Computed values

N substituting for O in a TiN(001)/monoclinic HfO2(010)/TiN(001) stack carrying 3.7 extra O atoms per nm², 10.0 Å from the electrode's outer plane at interface 1, in the monoclinic HfO2, at a site bonded to 3 Hf, 9.4×10¹³ per cm²
functional: LAK
remark: one site in one model
charge state q(E_F = E_F,electrode): -1 e
Bader electrons gained by the electrode from the defect: -0.45
net Bader charge of the N atom: -1.72 e